gaseous Pd(CO)2⁻ (doublet, anion of: dicarbonylpalladium) was studied in ωB97X-D3(BJ), where its central atom–ligand distance d(Pd–C) equals 1.904 Å and its carbon–palladium–carbon angle equals 180 °.